Calculated properties

When an O vacancy with added Se near the interface of amorphous Al2O3 on amorphous InGaZnO4 (0.6 Å into the amorphous Al2O3 from interface 1) is calculated with HISS (remark: one site in one model; the passivant doesn't stay bonded at the defect; includes a wider rearrangement of the stack; its depth differs with its charge; the same calculation in HSE06 missed its lab check), the thermodynamic transition level ε(+4/+2) relative to the valence band maximum of amorphous InGaZnO4 is 2.09 eV. When the gas-phase reaction YCl → Y + Cl is calculated with CCSD(T)//PBE0-D3(BJ) (remark: not checked against measurements; the program warned about an electronic state), the bond dissociation enthalpy (BDE) at 298 K is 510.6 kJ/mol. We ran PBE0-D3(BJ) on gaseous CH3NCNCH3 and found that its total dipole moment is 1.84 D, its HOMO energy (E_HOMO) is -7.25 eV, its calculated H-L gap is 6.96 eV, its zero-point vibrational energy is 237.4 kJ/mol and its S°(298 K) is 328 J/(mol K). When the first transition state in the aqueous cleavage of the Si-N bond of Si(NH2)3-NH2 (a cluster model of silicon nitride) by water (helped by F⁻) (3 further explicit waters, etchant at 1 mol/L, associative path; at this point: Si-O forms) is calculated with ωB97M-V/SMD//B3LYP-D4, the Si-N WBO (bond to leaving group) is 0.55, the q_IAO(central Si) is 1.75 e, the leaving N atom charge (IAO) is -0.80 e and the WBI of the forming Si–O bond is 0.12. When monoclinic Hf0.25Zr0.75O2, space group P21/c, with Ge substituted on 6.25% of the cation sublattice (unstressed, disorder represented by a single Zr23Hf7Ge2O64 quasirandom cell) is calculated with r2SCAN+rVV10, the monoclinic cell angle is 98.8 ° and the cell volume normalized per cation site is 34.72 Å^3. We ran HSE on wurtzite GaN with Mg on 25% of the cation sites and Si on 25% of the cation sites (stress-free, one quasi-random Ga24Mg12Si12N48 cell) (remark: not checked against measurements) and found that its clamped static relative permittivity perpendicular to the c axis is 9.20 and its static dielectric constant parallel to c at constant strain, ε_∥^S is 10.04. We ran r²SCAN on diffusion of the Al vacancy along the coincidence interface of RuAl(110) with Ti-terminated TiN(111) (domain-matched at 13:21 surface unit cells, 11.3° twist, TiN carrying strains of 1.7% and -1.2%) (remark: this method missed its lab check; an idealized interface; not relaxed in its magnetic state) and found that its E_seg relative to the same defect in bulk RuAl (negative = bound) is -0.91 eV. When oxygen vacancy in amorphous indium–gallium–zinc oxide (In:Ga:Zn atomic ratio 1:1:4) (24 potential electron traps sampled, Fermi level at the conduction band bottom) is calculated with DD-PBE0 (remark: a learned potential made the glass; not checked against measurements), the percentage of sites favoring the 0 charge state energetically is 83 % and the percentage of sites favoring the +2 charge state energetically is 17 %. When an O atom (neighbours Ga at 1.87 Å (which has 5 O), In at 2.05 Å (5 O), In at 2.14 Å (6 O); 1.94 Å from the defect) at an O vacancy (charge +2; the missing O was bonded to 3 In; nearest metals In at 2.3 Å, In at 2.5 Å, In at 2.7 Å, In at 3.2 Å and Ga at 3.5 Å) in amorphous InGaZnO4 (cooled at 270 K/ps) is calculated with r²SCAN (remark: such values missed their lab check; a learned potential made the glass), the C_Q (e²qQ/h) of ¹⁷O is -4.76 MHz and the asymmetry parameter of the nuclear quadrupole interaction is 0.73. We ran harmonic transition-state theory on RPBE//rev-vdW-DF2 on the conversion of adsorbed CH3NC(CH3)NCH and adsorbed oxygen into adsorbed CH3NC(CH3)NC and adsorbed OH on Cu(111) and found that its log10 k_fwd (s⁻¹ per site, unit coverages) at 200 °C is 7.8, its log10 k_fwd (s⁻¹ per site, unit coverages) at 300 °C is 8.7, its log10 k_fwd (s⁻¹ per site, unit coverages) at 400 °C is 9.4 and its log₁₀(k_−1/s⁻¹), reverse step, per site with θ = 1 for each reacting adsorbate, T = 300 °C is 2.7. We ran PBEsol on rescaled r2SCAN geometries on a free-standing (112) nanofilm (thickness 0.69 nm) of Al3Ti intermetallic (space group I4/mmm) (D022 structure, 3 atomic layers) (remark: this method missed its lab check on elements' work functions) and found that its workfunction ϕ is 4.21 eV. We ran ωB97M-V//ωB97X-D3(BJ) on gaseous GeF(NH2) (name: amidofluorogermanium) and found that its Ge(4s) character of the hole left by vertical ionisation is 38 %, its Ge(4p) character of the hole left by vertical ionisation is 26 %, its F(2p) character of the hole left by vertical ionisation is 14 %, its N(2p) character of the hole left by vertical ionisation is 13 % and its hole-orbital RMS radius (vertical ionisation) is 1.6 Å. When the (C(Si)–H(i)) defect complex in alpha-quartz SiO2 (space group P3221) (charge +1, atom: C with 3 O at 1.28 to 1.29 Å, part of the defect) is calculated with r2SCAN ΔSCF (remark: such values missed their lab check), the initial-state C 1s binding-energy shift with respect to the C_Si defect with charge 0 is 1.23 eV. When the reaction Ni(Me2amd)2* + 2 H* (on O) → Ni vacancy holding 2 H + Ni(Me2amd)2(g) (Me2amd = N,N'-dimethylacetamidinate) at a top Ni atom (originally bonded to 5 O) on NiO (100) surface, no adsorbates (in-plane supercell area: 1.38 nm2) is calculated with HSE06-D3(BJ)//r2SCAN+rVV10 (remark: not checked against measurements; crowded by its periodic images), the etch product desorption energy is 3.36 eV. We ran ωB97X-D3(BJ) on gaseous SiMe(OH) (name: hydroxo(methyl)silicon) and found that its R_Si–C is 1.888 Å, its R_Si–O is 1.665 Å and its bond angle ∠(C–Si–O) is 97 °. We ran rev-vdW-DF2 on the reaction Ru(acac)3* + H* → Ru(acac)2* + Hacac* on Ru(0001) precovered with 7.5 H per nm² (1.59 nm² cell, Hacac: acetylacetone (enol), acac: acetylacetonate) (remark: this method missed its lab check on clean surfaces' barriers; the barrier may be too low, as DFT didn't follow the whole path; DFT didn't follow the whole path) and found that its energy barrier measured from the isolated adsorbed reactants is 1.23 eV. We ran r2SCAN+rVV10 on an orthorhombic (Pca2_1) Hf0.5Zr0.5O2(001) ferroelectric capacitor with Ti-terminated TiN(111) electrodes at zero bias (8 cation planes thick, ordered alloy, rock-salt TiN strained to fit the film, abrupt single-domain model, polarization counted from cubic fluorite, with 1/6 O added for each outermost cation at its top interface, polarized toward the top interface, planes counted from the interface that the polarization points away from) (remark: not checked against measurements) and found that its cation–anion polar displacement along the film normal in cation plane 2 is 0.27 Å, its cation–anion polar displacement along the film normal in cation plane 3 is 0.28 Å, its cation–anion polar displacement along the film normal in cation plane 4 is 0.28 Å, its cation–anion polar displacement along the film normal in cation plane 5 is 0.28 Å, its cation–anion polar displacement along the film normal in cation plane 6 is 0.28 Å and its cation–anion polar displacement along the film normal in cation plane 7 is 0.20 Å. We ran transition-state theory on rev-vdW-DF2//r2SCAN+rVV10 on the reaction [C6H13S]* + MoCl5 → Cl* + [C6H13S]MoCl4 at a full inhibitor layer of hexanethiol (bound by HexSH → C6H13S* + ½ H2; 6.1 per nm²) on clean (110) facet of W (1.48 nm² surface unit cell, gas-phase pressure of 10 Pa) (remark: not checked against measurements; each molecule is taken to wait as the bound ion; from a constrained structure, not a true saddle; the adsorbed precursor is ionized, so this holds only at about one per cell; the final products' energy is unknown; the top may be a constrained point on the way into the layer; with estimated vibrations) and found that its log10 of the net turnover frequency in s⁻¹ at 250 °C, neglecting competing reactions is -31.9, its log10 of the net turnover frequency in s⁻¹ at 400 °C, neglecting competing reactions is -25.0 and its log10 of the net turnover frequency in s⁻¹ at 550 °C, neglecting competing reactions is -20.6. We ran HSE06 on r2SCAN geometries on an O atom (bonded to 2 In and 2 Zn; 2.88 Å from the defect) at an O vacancy holding two H (charge +2; as one H on metal and a hydroxyl; the missing O was bonded to 3 In and 1 Ga; nearest metals Ga at 1.8 Å, In at 2.3 Å, In at 2.5 Å, In at 2.5 Å and Ga at 3.6 Å) in amorphous In-Ga-Zn oxide (In:Ga:Zn = 2:1:2) (remark: such values missed their lab check; a learned potential made the glass) and found that its C_Q (e²qQ/h) of ¹⁷O is -1.93 MHz. We ran HSE on the (Si(Hf)–v(O)) defect complex in m-HfO2 (charge -1, spin 1/2, on the O site with 3 Hf at a mean 2.08 Å, about C1 symmetry, nucleus: Si with 2 O at 1.70 to 1.74 Å and 1 Hf at 2.75 Å, part of the defect and with the most spin) and found that its Voronoi spin population of the atom is 0.514 electrons, its l = 0 projected spin population in the atom's PAW sphere is 0.087 electrons, its site-projected net spin of p character (PAW sphere) is 0.172 electrons and its atomic d spin population ρ_d (PAW sphere) is 0.004 electrons. We ran r²SCAN on (Y, Ta) co-doped monoclinic ZrO2 (P21/c) with 3.12% Y and 3.12% Ta on the cation sites (unstressed, disorder represented by a single Zr30YTaO64 quasirandom cell) (remark: not checked against measurements) and found that its average ion-clamped dielectric constant ε_∞ is 4.85. We ran r2SCAN+rVV10 on the reaction Si2H6(g) + Cl* → SiH3* + SiH3Cl(g) (exchange with a surface group; the two bonds swap partners) at a surface Si atom that is rebonded to a step on Cl-covered Si(001)-2×1 with rebonded SB steps (4.73 nm² cell) and found that its ΔZPE‡ (transition state minus adsorbed state) is -0.03 eV, its change in the transition-state energy on including ZPE, versus separated reactants is 0.01 eV and its zero-point correction to E_ads before reaction is 0.03 eV. We ran ωB97M-V/C-PCM//B3LYP-D4 on the aqueous cleavage of the Si-O bond of SiF2-O in the ring SiF2O(SiH2O)3 (a cluster model of SiO2) by water (3 further explicit waters, in pure water, associative path) (remark: this method missed its lab check; the change with temperature is unreliable) and found that its decadic logarithm of the Eyring–Polanyi rate per bond in s⁻¹ at 80 °C in neat water is 3.2 and its decadic logarithm of the Eyring–Polanyi rate per bond in s⁻¹ at 160 °C in neat water is 3.3. We ran LAK on r2SCAN geometries on a Zn atom (bonded to 4 O; 2.92 Å from the defect) at interstitial H (charge -1; as a hydroxyl; nearest metals Zn at 2.4 Å, Zn at 2.4 Å, Zn at 2.6 Å, Zn at 2.8 Å and Zn at 2.9 Å) in a-In-Zn-O (cation ratio In:Zn = 1:5) (remark: such values missed their lab check; a learned potential made the glass; it may ionize in a larger cell; metals trap two of the electrons, and in HSE06 such forms are almost never as stable as charge +1; includes a lasting rearrangement of the glass) and found that its electric quadrupole interaction constant C_Q(⁶⁷Zn) is -28.7 MHz.